[r²SCAN+rVV10] rhombohedral NdAlO₃(0001) on top of rhombohedral AgScO₂(0001): work of separation per unit area = 1.68 J/m^2, shortest nearest-neighbour distance across the interface = 2.07 Å, interface dipole potential = 1.87 eV
[r²SCAN+rVV10] orthorhombic CuTe(001) on top of cubic PbTe(100) (remark: this method failed a lab check: work of separation): work of separation per unit area = 0.34 J/m^2
[r²SCAN+rVV10] Zr(0001) on a KBr(110) substrate (remark: this method failed a lab check: a work of adhesion's change between two substrates): interface separation energy = 0.65 J/m^2, metal–substrate work of adhesion W_a (not exceeding 2σ_metal) = 0.65 J/m^2, wetting angle θ = 132 deg
[r²SCAN+rVV10] C2/m MgV2O6(10-1) on P21/c La2SiO5(010): work of separation per unit area = 1.05 J/m^2, shortest nearest-neighbour distance across the interface = 1.84 Å, interface dipole potential = 1.35 eV
[r²SCAN+rVV10] P42/mnm MnF2(100) on Fm-3m BaTe(100): work of separation per unit area = 0.81 J/m^2, shortest nearest-neighbour distance across the interface = 2.51 Å, interface dipole potential = 1.42 eV
[r²SCAN+rVV10] orthorhombic Ti₃B₄(001) on top of cubic ScPtSb(110) (remark: this method failed a lab check: work of separation): work of separation per unit area = 2.44 J/m^2
[r²SCAN+rVV10] hexagonal Nb₃Te₄(101̄0) on top of rhombohedral NaHoS₂(101̄4) (remark: this method failed a lab check: work of separation): work of separation per unit area = 0.72 J/m^2
[r²SCAN+rVV10] Pt₃Sn(111) on a V₂O₅(001) substrate (remark: this method failed a lab check: a work of adhesion's change between two substrates): interface separation energy = 0.73 J/m^2, metal–substrate work of adhesion W_a (not exceeding 2σ_metal) = 0.73 J/m^2, wetting angle θ = 125 deg
[r²SCAN+rVV10] L12 NbIr₃(110) on top of InSe(0001) (P6₃/mmc) (remark: this method failed a lab check: work of separation): work of separation per unit area = 1.26 J/m^2
[r²SCAN+rVV10] cubic SrTl(110) on top of cubic Ca₃BiN(110) (remark: this method failed a lab check: work of separation): work of separation per unit area = 0.92 J/m^2
[r²SCAN+rVV10] Bi(0001) on a BP(110) substrate (remark: this method failed its lab check): interface separation energy = 0.62 J/m^2, metal–substrate work of adhesion W_a (not exceeding 2σ_metal) = 0.62 J/m^2, wetting angle θ = 11 deg
[r²SCAN+rVV10] cubic AlAs(100) on top of stannite Cu₂CdSnTe₄(001): work of separation per unit area = 0.62 J/m^2, shortest nearest-neighbour distance across the interface = 2.36 Å, interface dipole potential = 0.61 eV